DFT results

According to r²SCAN, SbAs₂P in P4mm, #99 has a mean Bader atomic volume of antimony of 23.2 Å3, a mean Bader atomic volume of arsenic of 21.8 Å3 and a mean Bader atomic volume of phosphorus of 21.7 Å3.
According to r²SCAN, HfZr₂Pd₂ in P4/mbm, #127 (remark: elastically unstable) has a mass per unit volume of 9.71 g/cm^3.